formula & case & method & result \\
\hline
cubic diamond (carbon) & N-Sn pair (N$_{\mathrm{C}}$–Sn$_{\mathrm{C}}$), charge 0, spin 1/2, about Cs symmetry, nucleus: C with 4 C at 1.53 to 1.54 Å, 3.72 Å from the atom with the most spin, mean of 2 alike & PBEsol on HSE06 geometries & isotropic ¹³C hyperfine coupling a 15.0 MHz; axial ¹³C hyperfine coupling b (A∥ = a + 2b) 1.21 MHz; net spin on the atom (in its Voronoi cell) 0.011 electrons \\
4H-silicon carbide & S-vacancy pair (S$_{\mathrm{C}}$–V$_{\mathrm{C}}$), 4H polytype, charge +1, spin 1/2, on the hexagonal site of C and the quasi-cubic site of C, about Cs symmetry, nucleus: C with 4 Si at 1.85 to 1.89 Å, 1.89 Å from the atom with the most spin, mean of 2 alike & HSE06 & isotropic ¹³C hyperfine coupling a 6.37 MHz; axial ¹³C hyperfine coupling b (A∥ = a + 2b) 2.00 MHz; net spin on the atom (in its Voronoi cell) 0.018 electrons; net s spin on the atom (in its PAW sphere) 0.001 electrons; net p spin on the atom (in its PAW sphere) 0.008 electrons \\